Compound & Symmetry & System & Method & Result & experiment \\
\hline
LaAlRu & Imma & at a (001) biaxial strain of +2.25%, indices referred to the ordered structure's axes & revPBE & average DOS within approximately ±0.4 eV of the Fermi level 0.697 states/eV per atom & - \\
wurtzite HgTe & - & (10$\bar{1}$0) surface, 8.0 Å thin film & DFT-HSE06 & electron affinity 3.98 eV & HgTe (F-43m): electron affinity = 5.5 eV \\